{"compound": "SnSi7", "space_group": "P21/m", "method": "DFT (LDA)", "shortest center-to-vertex distance in the Sn coordination polyhedron [Å]": 2.486, "longest Sn bond length in the first coordination shell [Å]": 2.679}
{"compound": "Ge4SiSn", "space_group": "C2", "method": "DFT-PBEsol", "shortest center-to-vertex distance in the Sn coordination polyhedron [Å]": 2.611, "longest Sn bond length in the first coordination shell [Å]": 2.706}
{"compound": "SnSiGe2O8", "space_group": "P2/m", "method": "DFT-PBE", "shortest center-to-vertex distance in the Sn coordination polyhedron [Å]": 2.016, "longest Sn bond length in the first coordination shell [Å]": 2.115}
{"compound": "GeO8Si2Sn", "space_group": "Pm", "method": "DFT-r2SCAN", "shortest center-to-vertex distance in the Sn coordination polyhedron [Å]": 1.986, "longest Sn bond length in the first coordination shell [Å]": 2.078}
{"compound": "Cu6Sn5", "space_group": "C2/c", "method": "DFT-PBEsol", "shortest center-to-vertex distance in the Sn coordination polyhedron [Å]": 2.623, "longest Sn bond length in the first coordination shell [Å]": 2.847}